Simulation summary

* NaLiGa2Te4 (sodium lithium gallium telluride) [I-4, #82]: DFT-LDA (remark: doubtful: the cell and its end members may not have kept one structure) mixing energy relative to LiGaTe2 and NaGaTe2 in the I-42d structure 16.19 meV/atom